First-principles data

PW91 run on CsRbSe (P4/nmm) (remark: doubtful: it includes the strain energy of another functional's geometry) finished: formation energy = -1.29 eV/atom
PBE+U run on K2NiF6 (Fm-3m) finished: volume = 15.6 Å³/atom
MACE-MPA-0+D3(BJ) (machine-learned potential) run on Hg₂MgZn₅S₄Te₄ (P1) finished: volume = 25.5 Å³/atom
PET-OMat-S (machine-learned potential) run on Na₃LiAgCl₃Br₂ (Imm2) finished: volume = 23.3 Å³/atom